| Crystal | Space group | Case | Functional | Remark | Energy change per interstitial when started instead from the DFT-search site [eV] |
|---|---|---|---|---|---|
| NiAl | Pm-3m | randomly placed interstitial C atoms, 11.8 per 100 lattice sites, begun on the site that a learned potential chose | PBEsol | the interstitials may not be on their most stable site; many interstitials left their starting site; a cell changed shape, which a film might not allow | -0.02 |